Computed values

argon diffusion along the CSL heterointerface of Ru(0001) and Ti-terminated TiN(111), matched at 16:13 surface cells, rotated by 13.9°, TiN strained by 0.3% and 0.3% by PBEsol (remark: the same calculation in r2SCAN missed its lab check; an idealized interface) => solute segregation energy from the preferred site in bulk ruthenium (negative for binding) -1.81 eV
diffusion of Ti along the (11$\bar{2}$3)[1$\bar{1}$00] symmetric tilt GB in hcp Ru by PBEsol (remark: the same calculation in r2SCAN missed its lab check) => solute segregation energy from the preferred site in bulk ruthenium (negative for binding) -0.86 eV